According to r2SCAN+rVV10, La4BiTe7 (space group P-4m2) (remark: metallic, and in good metals electrons carry most of the heat) has a bulk/shear modulus ratio of 1.95, a v<sub>l</sub> of 3.70 km s⁻¹, a transverse speed of sound of 2.04 km s⁻¹, an average elastic wave velocity v<sub>m</sub> of 2.28 km s⁻¹, a Debye temp. of 214 K and a minimum lattice thermal conductivity of 0.43 W m⁻¹ K⁻¹. According to r2SCAN meta-GGA, MgNi<sub>4</sub>Ag (space group F-43m, cubic) (remark: metallic, and in good metals electrons carry most of the heat) has a bulk/shear modulus ratio of 2.08, a v<sub>l</sub> of 5.56 km s⁻¹, a transverse speed of sound of 3.01 km s⁻¹, an average elastic wave velocity v<sub>m</sub> of 3.36 km s⁻¹, a Debye temp. of 428 K and a minimum lattice thermal conductivity of 1.2 W m⁻¹ K⁻¹. At the r2SCAN meta-GGA level, Hf<sub>2</sub>Zr<sub>3</sub>Rh (space group Cmmm, orthorhombic) (remark: metallic, and in good metals electrons carry most of the heat) shows a bulk/shear modulus ratio of 2.32, a v<sub>l</sub> of 4.24 km s⁻¹, a transverse speed of sound of 2.22 km s⁻¹, an average elastic wave velocity v<sub>m</sub> of 2.48 km s⁻¹, a Debye temp. of 268 K and a minimum lattice thermal conductivity of 0.63 W m⁻¹ K⁻¹. According to r2SCAN meta-GGA, CaLa<sub>2</sub>Mg<sub>5</sub> (space group I4/mmm, tetragonal) (remark: metallic, and in good metals electrons carry most of the heat) has a bulk/shear modulus ratio of 2.31, a v<sub>l</sub> of 4.00 km s⁻¹, a transverse speed of sound of 2.10 km s⁻¹, an average elastic wave velocity v<sub>m</sub> of 2.35 km s⁻¹, a Debye temp. of 228 K and a minimum lattice thermal conductivity of 0.48 W m⁻¹ K⁻¹. At the r2SCAN meta-GGA level, ordered Li<sub>2</sub>Se<sub>0.5</sub>S<sub>0.5</sub> (space group P4/mmm, tetragonal) shows a bulk/shear modulus ratio of 1.22, a v<sub>l</sub> of 5.90 km s⁻¹, a transverse speed of sound of 3.69 km s⁻¹, an average elastic wave velocity v<sub>m</sub> of 4.07 km s⁻¹, a Debye temp. of 475 K and a minimum lattice thermal conductivity of 1.1 W m⁻¹ K⁻¹. According to r2SCAN meta-GGA, Pd<sub>3</sub>Bi<sub>4</sub> (space group C2/m, monoclinic) (remark: metallic, and in good metals electrons carry most of the heat) has a bulk/shear modulus ratio of 3.86, a v<sub>l</sub> of 3.14 km s⁻¹, a transverse speed of sound of 1.38 km s⁻¹, an average elastic wave velocity v<sub>m</sub> of 1.55 km s⁻¹, a Debye temp. of 161 K and a minimum lattice thermal conductivity of 0.40 W m⁻¹ K⁻¹. According to r2SCAN meta-GGA, La2Pd4AsP3 (space group P-4m2) (remark: metallic, and in good metals electrons carry most of the heat) has a bulk/shear modulus ratio of 2.71, a v<sub>l</sub> of 4.93 km s⁻¹, a transverse speed of sound of 2.45 km s⁻¹, an average elastic wave velocity v<sub>m</sub> of 2.75 km s⁻¹, a Debye temp. of 310 K and a minimum lattice thermal conductivity of 0.78 W m⁻¹ K⁻¹. At the r2SCAN+rVV10 level, ReCO<sub>4</sub>N<sub>3</sub>H<sub>6</sub> (space group P-1, triclinic) shows a bulk/shear modulus ratio of 1.99, a v<sub>l</sub> of 3.17 km s⁻¹, a transverse speed of sound of 1.74 km s⁻¹, an average elastic wave velocity v<sub>m</sub> of 1.94 km s⁻¹, a Debye temp. of 269 K and a minimum lattice thermal conductivity of 0.80 W m⁻¹ K⁻¹.